Within HSE06, CsRbSnCl$_6$ [#149] is found to have a calculated band gap of 4.38 eV. Within r2SCAN shifted to the HSE06 gap, Na$_2$Cu$_2$TeO$_6$ [#12] is found to have an index of refraction along c at a wavelength of 589 nm of 1.72, a refractive index n at 589 nm for polarisation normal to (100) of 1.85 and a refractive index n along [010] at λ = 589 nm of 2.06. Hf$_2$ZrIrN [#63] was studied in r2SCAN, where its average Hf Bader charge equals 1.63 e, its average Zr Bader charge equals 1.34 e, its average Ir Bader charge equals -2.63 e and its average N Bader charge equals -1.96 e. RbLaSe$_2$ [#194] was studied in r2SCAN+rVV10, where its E$_f$ equals -2.08 eV atom⁻¹. FeNi$_{15}$Sb$_4$ [#123] was studied in r2SCAN, where its Fe local moment equals 3.24 μB. TiGe$_2$O$_6$ [#15] was studied in r2SCAN, where its CBM effective mass equals 3.20 m_e. Sr3Au2P4 [C2/m] was studied in r2SCAN, where its unscreened plasma frequency equals 2.93 eV, its rms band velocity at the Fermi level equals 4.64 ×10⁵ m/s, its ρ·λ equals 31.3 ×10⁻¹⁶ Ω m², its minimum unscreened plasma frequency equals 1.22 eV, its highest plasma frequency ω$_p$ in any direction equals 4.00 eV and its ρλ along the most favorable axis equals 20.4 ×10⁻¹⁶ Ω m². Within r2SCAN shifted to the HSE06 gap, Li$_3$SmY$_2$Se$_6$ [#12] is found to have a static index of refraction (electronic only) of 2.46, an ε$_∞$ of 6.05, a 589 nm refractive index of 2.63, a long-wavelength birefringence of 0.101, a birefringence at a wavelength of 589 nm of 0.136 and a photon energy at which the direct absorption coefficient reaches 1 μm⁻¹ of 3.45 eV.